DFT results

zinc-blende mercury telluride, Sb_Hg, 25% Sb doping | DFT (PBEsol) | reflectance at 589 nm 35.46 % | imaginary refractive index (193 nm) 1.838
indium aluminum antimonide InAl3Sb4 (space group R3m), (11-20)-oriented surface, film thickness 6.6 Å | HSE06 hybrid DFT | ionization potential (IP) 5.22 eV
Mg-Ir-Pd compound Mg6IrPd2 (space group P-3m1), neutral V_Pd, supercell of 36 atoms | HSE06 hybrid DFT | mean density of states in a window of roughly ±0.4 eV centred on EF 0.306 states/eV per atom
Mn2Fe3 (space group P4/mmm) | PBEsol+DMFT | largest screened d-shell local moment in the paramagnetic phase 2.909 μB | largest instantaneous d-shell magnetic moment 3.280 μB
zinc tungstate (ZnWO4) (space group P2/c), Ga_Zn, site fraction 1/4 | r2SCAN meta-GGA | calculated largest Eg near the Fermi energy 3.287 eV | calculated electronic gap between occupied and empty levels 0.000 eV
calcium hexafluoroplatinate (CaPtF6) (space group R-3), Mg_Ca, site fraction 1/4 | HSE06 hybrid DFT | substitutional energy 1.84 eV
SnGe7 (space group Imm2) | DFT (PBEsol) | mean density of states in a window of roughly ±0.4 eV centred on EF 0.086 states/eV per atom
Ca2PtAl3 (space group R-3m), neutral C interstitial, 24-atom cell | r2SCAN meta-GGA | mean density of states in a window of roughly ±0.4 eV centred on EF 0.407 states/eV per atom
calcium yttrium arsenide CaY2As2 (space group P4/mbm), (101)-oriented surface, film thickness 10.5 Å | r²SCAN+SOC | electron affinity 3.05 eV
Ag-Cu-Al compound Ag2Cu3Al8 (space group Cmmm), neutral V_Al (10-fold site), supercell of 26 atoms | r²SCAN+rVV10 | mean density of states in a window of roughly ±0.4 eV centred on EF 0.254 states/eV per atom
La2Au3Al4Si2 (space group Cmmm) | r2SCAN meta-GGA | mean density of states in a window of roughly ±0.4 eV centred on EF 0.347 states/eV per atom
ScBr2I (space group C2/m), Zr_Sc, site fraction 1/8 | TM | total spin magnetic moment of the cell 1 μB | largest local magnetic moment (spin contribution) 0.505 μB
In6P5As (space group C2), (100)-oriented surface, film thickness 6.3 Å | DFT-LDA | ionization potential (IP) 5.33 eV
Mg-Zr-Zn compound Mg2Zr2Zn, (001)-cut slab, thickness ≈ 10 Å, indices referred to the ordered cell, Cd substituted for the outermost Mg | optB88-vdW | mean density of states in a window of roughly ±0.2 eV centred on EF 0.685 states/eV per atom
WMoS3Te (space group Cm) | HSE06@PBE | calculated Eg^dir 1.680 eV
FrCdP (space group P4/nmm), (100) surface, 15.7 Å film | DFT (PBEsol) | surface formation energy 0.41 J/m^2
Pd-Al compound Pd5Al2 (space group P-1), neutral V_Al, supercell of 28 atoms | DFT-LDA | mean density of states in a window of roughly ±0.4 eV centred on EF 0.432 states/eV per atom
zirconium titanium niobium nitride Zr3Ti2NbN6 (space group P3m1), Sb_Nb, site fraction 1/4 | r2SCAN meta-GGA | lattice constant a 3.162 Å | lattice constant c 15.44 Å | relative change in volume per atom 1.475 %
Ti-Nb compound TiNb (space group P4/mmm), (110)-oriented surface, film thickness 9.7 Å | HSE12 | calculated bandgap 0.00 eV
stannite Cu2CdSiTe4, Sb_Te, site fraction 1/16 | DFT (PBEsol) | calculated largest Eg near the Fermi energy 0.276 eV | calculated electronic gap between occupied and empty levels 0.000 eV
Ni-Ag-Cu compound NiAg2Cu4 (space group I4mm), (100)-oriented surface, film thickness 6.9 Å | DFT-LDA | calculated bandgap 0.00 eV
Ca-Cu-In-Ga compound Ca2Cu3InGa4 (space group P-4m2), Pb_In, site fraction 1/4 | r2SCAN meta-GGA | mean density of states in a window of roughly ±0.4 eV centred on EF 0.355 states/eV per atom
Cr-Pd-Au compound CrPd4Au4 (space group I4/mmm) | DFT (PBEsol) (remark: not the ground state) | mean density of states in a window of roughly ±0.2 eV centred on EF 0.754 states/eV per atom | spin polarisation in the vicinity of the Fermi level 48.76 % | Voigt–Reuss–Hill shear modulus 54.25 GPa | Hill-averaged Young's modulus 148.1 GPa | elastic constant C11 262.0 GPa | elastic constant C12 122.2 GPa
Co-Pd-Ni compound CoPd2Ni (space group R3m) | EAM (force field) | bulk modulus 173 GPa
MgZr3O (space group Pm-3m), neutral Zr-on-Mg antisite, 35-atom cell | HSE06 hybrid DFT | calculated electronic gap between occupied and empty levels 0.000 eV
Rb2CdSe2O6 (space group R-3m), Bi_Se, site fraction 1/6 | r2SCAN meta-GGA | total spin magnetic moment of the cell 1 μB | largest local magnetic moment (spin contribution) 0.242 μB
trititanium aluminide (Ti3Al) (space group Pmmn) | TM | mean density of states in a window of roughly ±0.2 eV centred on EF 0.902 states/eV per atom
strontium iron phosphide SrFe2P4 (space group I4/mmm), neutral P_Fe, supercell of 28 atoms | HSE03 | mean density of states in a window of roughly ±0.4 eV centred on EF 0.370 states/eV per atom
Mn-Ni-Al compound MnNi2Al3 (space group P4/mmm) | MACE-MPA-0 (machine-learned potential) | bulk modulus 130 GPa
calcium copper nickel arsenide Ca3Cu2Ni2As4 (space group P-3m1), Ti_Ca (next to 6 As and 6 Cu), site fraction 1/9 | HSE06 hybrid DFT | mean density of states in a window of roughly ±0.4 eV centred on EF 0.282 states/eV per atom | spin polarisation in the vicinity of the Fermi level 0.43 % | total spin magnetic moment of the cell 1.087 μB | largest local magnetic moment (spin contribution) 1.558 μB
Mg-Ir-Zn compound Mg2Ir3Zn6 (space group C2/m), (001)-oriented surface, film thickness 9.5 Å | r2SCAN meta-GGA | surface formation energy 1.49 J/m^2
Hf-Ni-Zn-In compound Hf2Ni4ZnIn (space group P-3m1) | MACE-MPA-0 (machine-learned potential) | volume per atom 15.2 A^3/atom